| Crystal | Functional | Remark | Result |
|---|---|---|---|
| L-Mg$_{2}$NF (101)/orthorhombic OsAs$_{2}$ (001) interface | r2SCAN+rVV10 with HSE06 band edges | - | barrier height for holes going from Mg$_{2}$NF to OsAs$_{2}$ -1.66 eV; barrier height for electrons going from OsAs$_{2}$ to Mg$_{2}$NF 0.760 eV |
| orthorhombic V$_{3}$B$_{4}$ (001)/c-BN (110) contact | r2SCAN+rVV10 with HSE06 band edges | this method failed a lab check: a barrier's change between two metals on one substrate | electron barrier height 3.07 eV; hole barrier height 2.72 eV |
| low-temperature Mn$_{4}$Al$_{11}$ | r²SCAN | - | shear modulus G 79 GPa; Young's modulus E 184 GPa |
| tetragonal Cu$_{2}$CdSiTe$_{4}$ (001) covered by fcc Pd (100) | r2SCAN+rVV10 | - | shortest nearest-neighbour distance across the interface 2.53 angstrom; interface dipole (ID) 0.330 eV |